DFT results

r2SCAN+rVV10, without spin-orbit coupling, over all directions gives CaSnF6 [P42/mcm] a mean electron mass of 0.69 m_e.
HSE06 with spin-orbit coupling where it matters, over all directions predicts that Cd(ClO4)2 [Pa-3] (carriers: electrons) has a mean electron mass of 0.49 m_e.
r2SCAN+rVV10 predicts that La6WO12 [R-3] has a mean electron mass of 11.20 m_e.
HSE06 with spin-orbit coupling where it matters, over all directions gives Mg4ZnO5 [I4/mmm] a mean electron mass of 0.38 m_e.
HSE06 with spin-orbit coupling where it matters, over all directions gives CdAl2Te4 [Pmn21] (carriers: electrons) a mean electron mass of 0.31 m_e.
r2SCAN+rVV10, without spin-orbit coupling, over all directions predicts that Na2GeSe3 [P21/c] has a mean electron mass of 0.45 m_e.
r2SCAN, over all directions gives CsIrAs2Se6 [C2/m] a mean electron mass of 0.34 m_e.
r2SCAN, without spin-orbit coupling, over all directions gives carborundum [Pnma] a mean electron mass of 0.38 m_e. Experiment gives SiC (α, P63mc) an electron mass of 0.6 m_e (averaged effective mass).
r2SCAN gives CaSb2O4 [P42/mbc] a mean electron mass of 1.02 m_e.
HSE06 with spin-orbit coupling where it matters gives Sc2Ga4O9 [C2/m] a mean electron mass of 0.48 m_e.
r2SCAN predicts that schafarzikite-type zinc antimonite has a mean electron mass of 1.40 m_e.
HSE06 with spin-orbit coupling where it matters, over all directions gives CdSb2O4 [P42/mbc] (carriers: electrons) a mean electron mass of 0.86 m_e.
r2SCAN+rVV10 predicts that NaAgSc2O4 [P63/mmc] has a mean electron mass of 4.04 m_e.
HSE06 without spin-orbit coupling, over all directions predicts that Mg6Zn7InTe7Se7 [R3] (carriers: electrons) has a mean electron mass of 0.42 m_e.
r2SCAN predicts that gallium chloride [C2/m] has a mean electron mass of 0.71 m_e.
r2SCAN+rVV10 predicts that K2Ba3Hf2O5ClF5 [P4/nmm] has a mean electron mass of 0.89 m_e.
HSE06 with spin-orbit coupling where it matters, over all directions gives Ga2Ge2O7 [P2/m] a mean electron mass of 0.28 m_e.
r2SCAN+rVV10 predicts that GaVI2Br [Pnma] has a mean electron mass of 0.87 m_e.
HSE06 with spin-orbit coupling where it matters, over all directions gives BaNiO2 [Cmcm] (carriers: electrons) a mean electron mass of 0.74 m_e.
r2SCAN+rVV10 predicts that Tl3In(SO4)4F4 [P-1] has a mean electron mass of 0.84 m_e.
r2SCAN+rVV10 gives SbO(SO4)F [P21/c] a mean electron mass of 0.95 m_e.
HSE06 with spin-orbit coupling where it matters, over all directions gives SrC2 [C2/m] a mean electron mass of 0.53 m_e.
r2SCAN+rVV10, without spin-orbit coupling, over all directions predicts that Dy3CdO2(BH4)2Br4F [P3] has a mean electron mass of 0.63 m_e.
r2SCAN+rVV10 predicts that Li2SnTeO6 [Pnn2] has a mean electron mass of 0.46 m_e.
HSE06 with spin-orbit coupling where it matters, over all directions predicts that Sr2(AsO4)Cl [Cmce] has a mean electron mass of 0.45 m_e.
r2SCAN, without spin-orbit coupling, over all directions predicts that LiZnBeAlS4 [Pc] has a mean electron mass of 0.38 m_e.
r2SCAN+rVV10 predicts that InGa3(BO3)4 [C2/c] has a mean electron mass of 0.54 m_e.
r2SCAN, over all directions gives Li6CaTe4 [P42/nmc] a mean electron mass of 0.48 m_e.
r2SCAN+rVV10 gives GaAlAs2O8 [P-1] a mean electron mass of 0.37 m_e.
HSE06 with spin-orbit coupling where it matters, over all directions predicts that YAuO2 [R-3m] has a mean electron mass of 0.39 m_e.
HSE06 with spin-orbit coupling where it matters, over all directions gives Ga2Al5IrO12 [P-1] a mean electron mass of 0.38 m_e.
HSE06 with spin-orbit coupling where it matters, over all directions predicts that yttrium orthoarsenate [P21/c] (carriers: electrons) has a mean electron mass of 0.48 m_e.